DFT results

compound & space group & theory & remark & highest optical phonon frequency at Γ [cm^-1] \\
\hline
Cr$_{2}$Rh$_{3}$ & I4/mmm & DFT-PBEsol & without LO-TO splitting & 293 \\